Simulation summary

slab model of the tetragonal ZrO2 (110) surface (P42/nmc, free-standing, 6 cation layers), reference cell for hkl: 3.6 × 3.6 × 5.2 Å, O → NH substitutions per face: 2 per 26 Å²; HSE06 on r2SCAN+rVV10 geometries (remark: not checked against measurements; the bare film is only metastable; it may have no barrier to the lower form; only metastable); energy per O-to-NH exchange on the clean film by reaction with NH3 and loss of H2O (products minus reactants): 0.829 eV